## MnY3O7 [C222_1, no. 20]
DFT-HSE06 results
high-frequency relative permittivity: 5.13
index of refraction (n): 2.27
double refraction: 0.265
below-gap reflectance: 0.150
electronic contribution to the polarizability: 19.2 Å³ per formula unit